{"formula": "monoclinic (P21/c) HfO2 with Cr on 6.25% of the cation sites and compensating vacancies on 1.56% of the O sites", "case": "stress-free, one quasi-random Hf30Cr2O63 cell", "xc": "GGA-PBEsol", "remark": "not checked against measurements", "mean high-frequency relative permittivity": 5.02}
{"formula": "vacancy-compensated Ni-doped ZrO2 (monoclinic, P21/c) with 6.25% Ni on cation sites and 3.12% vacancies on O sites", "case": "unstressed, disorder represented by a single Zr30Ni2O62 quasirandom cell", "xc": "HSE06", "remark": "not checked against measurements", "mean high-frequency relative permittivity": 4.44}
{"formula": "polar orthorhombic (Pca21) Hf0.5Zr0.5O2 with C on 12.5% of the cation sites", "case": "stress-free, one quasi-random Hf14Zr14C4O64 cell", "xc": "r²SCAN", "remark": "not checked against measurements", "mean high-frequency relative permittivity": 4.54}
{"formula": "Ga,Sc-codoped polar orthorhombic (Pca2_1) ZrO2 with Ga on 3.12% and Sc on 3.12% of the cation sites and compensating vacancies on 1.56% of the O sites", "case": "unstressed, disorder represented by a single Zr30GaScO63 quasirandom cell", "xc": "r2SCAN+rVV10", "remark": "not checked against measurements", "mean high-frequency relative permittivity": 5.00}
{"formula": "tetragonal (P42/nmc) HfO2 with Y on 6.25% of the cation sites and Ta on 6.25% of the cation sites", "case": "clamped to the polar phase's (001) plane at -2% biaxial strain, in its own lowest orientation, one quasi-random Hf28Y2Ta2O64 cell", "xc": "r²SCAN", "remark": "not checked against measurements; the tetragonal cell is distorted, and is tetragonal only on average", "mean high-frequency relative permittivity": 4.67}
{"formula": "oxygen-deficient tetragonal Hf0.25Zr0.75O2 (P42/nmc), 6.25% of O sites vacant with no charge compensation", "case": "unstressed, disorder represented by a single Zr24Hf8O60 quasirandom cell", "xc": "LDA", "remark": "not checked against measurements", "mean high-frequency relative permittivity": 6.87}
{"formula": "tetragonal P42/nmc ZrO2 with Gd substituting 6.25% of the cation sites and charge-compensating vacancies on 1.56% of the O sites", "case": "epitaxially strained to the (001) plane of the polar phase at 0% biaxial strain, in its own lowest-energy orientation, single Zr30Gd2O63 SQS", "xc": "LDA", "remark": "not checked against measurements", "mean high-frequency relative permittivity": 5.48}
{"formula": "tetragonal (P42/nmc) ZrO2 with La on 6.25% of the cation sites and compensating vacancies on 1.56% of the O sites", "case": "clamped to the polar phase's (111) plane at +1% biaxial strain, in its own lowest orientation, one quasi-random Zr30La2O63 cell", "xc": "GGA-PBEsol", "remark": "not checked against measurements; the tetragonal cell is distorted, and is tetragonal only on average", "mean high-frequency relative permittivity": 5.49}
{"formula": "tetragonal P42/nmc ZrO2 with Ni substituting 9.38% of the cation sites and charge-compensating vacancies on 4.69% of the O sites", "case": "unstressed, disorder represented by a single Zr29Ni3O61 quasirandom cell", "xc": "GGA-PBEsol", "remark": "not checked against measurements", "mean high-frequency relative permittivity": 5.67}
{"formula": "yttrium and niobium co-doped tetragonal-phase ZrO2 (P42/nmc), at 6.25% and 6.25% of cation sites, respectively", "case": "epitaxially strained to the (001) plane of the polar phase at -2% biaxial strain, in its own lowest-energy orientation, single Zr28Y2Nb2O64 SQS", "xc": "GGA-PBEsol", "remark": "not checked against measurements", "mean high-frequency relative permittivity": 5.59}
{"formula": "monoclinic (P21/c) HfO2 with Nd on 12.5% of the cation sites and compensating vacancies on 3.12% of the O sites", "case": "stress-free, one quasi-random Hf28Nd4O62 cell", "xc": "HSE06", "remark": "not checked against measurements", "mean high-frequency relative permittivity": 4.19}
{"formula": "tetragonal (P42/nmc) Hf0.5Zr0.5O2 with Ba on 3.12% of the cation sites and compensating vacancies on 1.56% of the O sites", "case": "clamped to the polar phase's (111) plane at +3% biaxial strain, in its own lowest orientation, one quasi-random Zr16Hf15BaO63 cell", "xc": "LDA", "remark": "not checked against measurements; the tetragonal cell is distorted, and is tetragonal only on average", "mean high-frequency relative permittivity": 5.29}